Calculated properties

Formula  Space group  Functional  CoPdNi4–MnPdNi4 mixing energy (C2/m endmembers as reference) [meV/atom]  Poisson's ratio νH in the Hill approximation  Longitudinal wave velocity of the polycrystalline aggregate [km/s]  Aggregate shear-wave velocity VS [km/s]  Debye temperature from elastic constants [K]
MnCoPd2Ni8  P-1  DFT (PBEsol)  -4.408  0.302  5.902  3.141  464.9